PBEsol ΔSCF on r2SCAN+rVV10 geometries run on Al2O3 (amorphous, 7.2 surface OH per nm²), surface Al atom (bonded to 5 O, and to N of the adsorbate; 2.0 Å below the adsorbate-free surface's top heavy atom) beside intact adsorbed aniline, 0.90 nm⁻² coverage (remark: one small patch, and a learned potential made the glass; the surface is metastable, as it has a lower form; its calibration, in a metal, may not carry over) finished: core-level Al 2p3/2 binding energy (from the vacuum level of the adsorbate-free surface, calibrated to one measured line) = 79.46 eV